At the GGA-PBEsol level, beta1-trinickel silicide (+3.6% biaxial strain in (111), no Poisson relaxation) shows an average Fermi velocity of 1.604 10⁵ m/s, an E_strain of 42.19 meV atom⁻¹ and a mean biaxial stress (tension positive) of 16.63 GPa.

At the GGA-PBE level, ZrTi₃Si₄ (Pm) shows a formation energy per atom of -0.79 eV atom⁻¹.

According to GGA-PBEsol, WMoSi4 (P2) (+3% uniaxial strain along [100]) has an E_strain of 13.55 meV atom⁻¹ and a uniaxial stress σ (positive in tension) of 10.63 GPa.

According to rigid-ion Morse (force field), Fe2O3 (R-3c) (-3% biaxial strain in the (0001) plane) has an E_strain of 22.69 meV atom⁻¹ and a mean biaxial stress (tension positive) of -13.16 GPa.

At the PET-OMat-S (machine-learned potential) level, VNiSi (F4̄3m) shows a V/N of 13.6 Å^3/atom.

According to GGA-PBEsol, an isolated sheet of HfVS₄ (under an in-plane biaxial strain of +2%) has an average nearest-neighbor distance ⟨dNN⟩ of 2.420 Å, a thickness d from the bottommost to the topmost atom of 2.906 Å, a d_min(S–first shell) of 2.399 Å and a longest S–neighbour distance in the first coordination sphere of 2.525 Å.

According to r2SCAN+D3(BJ), orthorhombic antimony triselenide (Pnma) (+1% biaxial strain parallel to (100)) has a harmonic mean of the directional hole effective masses of 0.569 m₀, an E_strain of 1.151 meV atom⁻¹ and a mean biaxial stress (tension positive) of 0.690 GPa.

According to GGA-PBEsol, Al₂SbBi (Pm) (Pm site ordering, fraction of unlike pairs = 44%) has a formation energy per atom of 0.00 eV atom⁻¹.

At the GGA-PBE level, InAlO₃ (Cc) (-1.5% [010] uniaxial strain) shows an electron effective mass m* of 0.39 m₀.

At the vdW-DF2 level, HZO (P4̄m2) (+3% [110] uniaxial strain) shows an electron effective mass m* of 0.91 m₀.

At the r²SCAN level, rubidium trisulfide (Cmc2₁) (lattice parameters set to K₂S₃ values) shows an average nearest-neighbor distance ⟨dNN⟩ of 2.533 Å and an average Rb-site bond length (first coordination sphere) of 3.365 Å.

At the GGA-PBE level, AuIn (P4/mmm) shows a V/N of 21.5 Å^3/atom.